DFT results

aluminum nitride (AlN) (P63mc), wurtzite phase, (11-20) biaxial tension, equal in-plane strains, zero stress normal to the plane | r2SCAN | strain along the plane normal under 0.8% biaxial strain: -0.5 % | strain along the plane normal under 2% biaxial strain: -1.0 % | strain along the plane normal under 4% biaxial strain: -1.8 % | strain along the plane normal under 6% biaxial strain: -2.4 % | strain along the plane normal under 8% biaxial strain: -2.9 % | strain along the plane normal under 10% biaxial strain: -3.2 %
intermetallic RuAl (Pm-3m), (110)[001] shear loading, all other σij = 0 | r2SCAN (remark: run without spin, though a magnetic state lies lower at the highest stress; past the first instability in r2SCAN) | relative change in shear-plane spacing at 21% shear strain: 4.9 % | relative change in shear-plane spacing at 24.5% shear strain: 6.2 % | relative change in shear-plane spacing at 28% shear strain: 7.4 %
Si (Fd-3m), in shear on (110) along [001], other stresses relaxed | r2SCAN | relative change in shear-plane spacing at 1.4% shear strain: 0.0 % | relative change in shear-plane spacing at 3.5% shear strain: 0.0 % | relative change in shear-plane spacing at 7% shear strain: 0.1 % | relative change in shear-plane spacing at 10.5% shear strain: 0.2 % | relative change in shear-plane spacing at 14% shear strain: 0.3 % | relative change in shear-plane spacing at 17.5% shear strain: 0.4 %